DFT results

formula	case	functional	remark	energy relative to the bulk β (C2/m) phase and free H2O at 0 K [meV per cation]
a free-standing (001) film of 6 cation layers cut from β (C2/m) Ga2O3	indexed on a 12.2 × 3.0 × 5.8 Å cell, 2×1 cell, with 5 H2O taken up on each face per 37 Å² cell	r2SCAN on r2SCAN+rVV10 geometries	not checked against measurements	-204.1